HSE06 hybrid DFT run on H interstitial close to the Si(001)/Si3N4 interface, 0.2 Å into the Si from interface 2, bonded to 1 N at charge +1, bonded to 1 Si at charge -1, Fermi level at the VBM of Si, against H2 molecules (remark: one site in one model; its depth differs with its charge; not checked against measurements) finished: formation energy (charge +1) = -1.42 eV
HSE06 hybrid DFT run on N_O defect in a-In-Ga-Zn-O with a cation ratio of In:Ga:Zn = 2:1:1, EF = EC, μ = ½E(N2) and ½E(O2), site with original d(O–Ga) = 1.84 Å, d(O–Zn) = 1.86 Å, d(O–In) = 2.14 Å (remark: a learned potential made the glass; not checked against measurements, and a related check on crystals missed; one site in one model; includes a lasting rearrangement of the glass) finished: formation energy (charge +1) = 4.71 eV
r²SCAN+rVV10//rev-vdW-DF2 run on cyclo[C(CHCH)CHCHCHCHCH]* on Mo(321) (remark: the same calculation in rev-vdW-DF2 missed its lab check) finished: formation energy (against CH4(g) and H2(g)) = 6.26 eV
DD-PBE0 run on F_O in a-InGaZnO4 (cooling rate 3 K/ps), O site, originally CN = 3 with r(O–In) = 2.06, 2.09, 2.10 Å, EC − EF = 0, w.r.t. ½F2 and ½O2 (remark: a learned potential made the glass; not checked against measurements; one site in one model) finished: formation energy (charge +1) = -0.50 eV, formation energy (charge -1) = -0.66 eV
HISS run on interstitial fluorine in amorphous indium gallium oxide (In:Ga = 1:2), fluoride site in the -1 state, F bound to 2 Ga (1.91, 2.29 Å), EF at the CB edge, ref. ½F2 (remark: a learned potential made the glass; not checked against measurements; one site in one model) finished: formation energy (charge -1) = -3.96 eV
rev-vdW-DF2 run on Ti(CH3CH(CH2)CH3)Cl3 adsorbed on Al-terminated γ-TiAl(110) (remark: this method missed its lab check) finished: formation energy (against Ti(s), CH4(g), HCl(g) and H2(g)) = -3.43 eV
HSE06+D3(BJ) run on interstitial H near the interface of amorphous HfO2 on monolayer WSe2, 6.7 Å into the amorphous HfO2 from interface 2, bonded to 1 O at charge +1, bonded to 2 Hf at charge -1, Fermi level at the VBM of monolayer WSe2, against H2 molecules (remark: one site in one model; not checked against measurements) finished: formation energy (charge +1) = -0.78 eV, formation energy (charge -1) = 2.06 eV
rev-vdW-DF2 run on CH2NH2 adsorbed on the (10-12) facet of NbSi2 with Si as the terminating layer (remark: this method missed its lab check) finished: formation energy (against CH4(g), NH3(g) and H2(g)) = 0.12 eV
HSE06 (relaxed in HSE06) run on substitutional F at the O site in amorphous Ga2O3, O site, originally CN = 3 with r(O–Ga) = 1.86, 1.86, 1.89 Å, EC − EF = 0, w.r.t. ½F2 and ½O2 (remark: a learned potential made the glass; not checked against measurements; one site in one model; may include the glass's own relaxation) finished: formation energy (charge +1) = 0.78 eV, formation energy (charge -1) = 0.63 eV
optB88-vdW//rev-vdW-DF2 run on Al(Me-amd)Cl adsorbed on Al-terminated θ-CuAl2(001), Me-amd: N,N'-dimethylacetamidinate (remark: the same calculation in rev-vdW-DF2 missed its lab check) finished: formation energy (against Al(s), CH4(g), NH3(g), HCl(g) and H2(g)) = 0.24 eV
rev-vdW-DF2 run on CHCHCHCCH adsorbed on the (10-12) facet of TaSi2 with Si as the terminating layer (remark: this method missed its lab check) finished: formation energy (against CH4(g) and H2(g)) = 5.24 eV
optB88-vdW//rev-vdW-DF2 run on CH3C(CH)O adsorbed on the Ru(10-15) surface (remark: the same calculation in rev-vdW-DF2 missed its lab check) finished: formation energy (against CH4(g), H2O(g) and H2(g)) = 1.83 eV
r²SCAN+rVV10//rev-vdW-DF2 run on Ni(CH3CH(CH2)NCHCHNCH(CH3)CH3) adsorbed on Ni-terminated δ-Ni2Si(100) (axes b < a < c) (remark: the same calculation in rev-vdW-DF2 missed its lab check) finished: formation energy (against Ni(s), CH4(g), NH3(g) and H2(g)) = 7.25 eV
HISS run on amorphous indium zinc oxide (1:1 In:Zn) with one O replaced by Cl, average over sites, Fermi energy at the conduction band bottom, with respect to ½Cl2 and ½O2 (remark: a learned potential made the glass; not checked against measurements; some sites trap no further electrons) finished: formation energy (charge +1) = 1.56 eV
r2SCAN meta-GGA run on amorphous gallium zinc oxide (1:5 Ga:Zn) with one O replaced by N, oxygen position formerly bound to four zinc atoms at 1.82, 2.05, 2.12 and 2.18 Å, Fermi level at the bottom of the conduction band, relative to half a molecule each of N2 and O2 (remark: a learned potential made the glass; not checked against measurements, and a related check on crystals missed; one site in one model; the holes would rather be in the valence band) finished: formation energy (charge +1) = 5.74 eV
RPBE//rev-vdW-DF2 run on SiHI on the Si-terminated PtSi(011) surface (axes b < a < c) (remark: the same calculation in rev-vdW-DF2 missed its lab check) finished: formation energy (against SiH4(g), HI(g) and H2(g)) = -0.80 eV